First-principles data

1. amorphous SiO<sub>2</sub> surface bearing 4.1 OH groups per nm², reaction [C4H9O3P]H* + Hf(MeCp)2Me(OMe) → [C4H9O3P]Hf(MeCp)2(OMe)* + CH4 (Hf(MeCp)2Me(OMe) = methoxo(methyl)bis(methylcyclopentadienyl)hafnium) at a full inhibitor layer of butylphosphonic acid (bound by BuPO3H2 + OH* → PC4H10O3* + H2O; 3.4 per nm²), cell footprint 1.45 nm², gas pressure set to 10 Pa: transition-state theory on rev-vdW-DF2//r2SCAN+rVV10 (remark: not checked against measurements; a spectator ligand has slipped on or left its metal; one patch of a glass that a learned potential made; the separated products may be too high; the slab has a lower form; with estimated vibrations) log10(k<sub>des</sub>/s⁻¹) of the gaseous product at 250 °C 6.2